First-principles data

BeTl₂GeTe₄ [I4̄2m] was studied in r2SCAN+rVV10, where its enthalpy of formation equals -0.28 eV/atom.
YLa₆Te₈ [Fm3̄m] was studied in r2SCAN+rVV10, where its closest Y–Te contact distance equals 3.15 Å and its closest La–Te contact distance equals 3.21 Å.
Within HSE06, Hg₂K₂Te₂S [C2/m] is found to have a computed direct band gap of 1.50 eV, a computed E_g^SOC of 1.12 eV and a computed SOC-corrected minimum direct gap of 1.36 eV.
Within r2SCAN, Mo₂V₆Nb [C2/m] is found to have a saturation magnetization of 0.13 T and a spin polarisation at the Fermi level of -11 %.
Ac2SeF4 [R-3m] was studied in r2SCAN + spin-orbit coupling, where its spin splitting of the valence band equals 0.00 meV, its linear spin-splitting coefficient for holes equals 0.00 eV Å, its spin-splitting energy ΔE (CB) equals 0.00 meV and its CB spin-splitting coefficient α equals 0.00 eV Å.
Within r2SCAN, Y2Ni3AlGe4 [P-4m2] is found to have a free-carrier plasma energy without interband screening of 4.39 eV, a minimum Drude plasma frequency over polarization directions of 2.86 eV, a position of the lowest plasmon resonance of 16.56 eV, a solar absorptance of an opaque sample of 46 %, a daylight transmission at 10 nm thickness of 27 % and a hyperbolic spectral bandwidth Δ(ħω) of 0.00 eV.
Within r2SCAN, PdNiLa₂N [P4/mmm] is found to have a Drude plasma energy ħΩ_p of 3.91 eV, a root mean square (RMS) electron velocity on the Fermi surface of 4.27 ×10⁵ m/s, a λ × ρ_0 of 15.2 ×10⁻¹⁶ Ω m², a plasma frequency along the direction where it is lowest of 3.63 eV, a max. plasma freq. of 4.41 eV and a ρ × λ (best axis) of 11.8 ×10⁻¹⁶ Ω m².
YDy₂TbN₄ [P2/m] was studied in r2SCAN, where its energy separation ΔE to the next valence band equals 0.00 eV.
Within r2SCAN, TiNpLiS₄ [Imma] is found to have a closest Li–S contact distance of 2.42 Å, a closest Ti–S contact distance of 2.46 Å and a closest Np–S contact distance of 2.72 Å.
Within r2SCAN, ZnPd₂Hf [P4/mmm] is found to have a reflection dip wavelength λ_dip of 400 nm and a reflectance at the dip of 33 %.
orthorhombic BaH₄P₂O₈ was studied in r2SCAN, where its average net Bader charge per Ba atom equals 1.73 e, its average net Bader charge per H atom equals 0.67 e, its average net Bader charge per P atom equals 3.87 e and its average net Bader charge per O atom equals -1.52 e.
PaAc₂TlS₆ [R3] was studied in r2SCAN+rVV10, where its effective hole mass parallel to the ab plane equals 1.3 m₀ and its c-axis hole effective mass equals 5.7 m₀.
Mn5P4 [I4/m] was studied in r2SCAN, where its elastic stiffness constant C16 equals 15.7 GPa.
C₁₈H₁₈ClFeN [P1̄] was studied in r2SCAN+rVV10, where its 2p-projected electron count per C site in the occupied bands equals 2.8, its mean energy of the filled carbon 2p states measured from the valence band edge equals -5.41 eV, its 3p-projected electron count per Cl site in the occupied bands equals 5.1 and its mean energy of the filled chlorine 3p states measured from the valence band edge equals -4.18 eV.
EuK₃F₇ [Cm] was studied in r2SCAN, where its effective mass of electrons at an angle of 11° to the normal of the (100) plane equals 35 m₀, its conduction-band effective mass along b equals 38 m₀ and its electron effective mass at 11° from the c axis equals 43 m₀.
Within HSE06, TaCaRbS₄ [P2₁/m] is found to have a computed electronic band gap of 3.38 eV.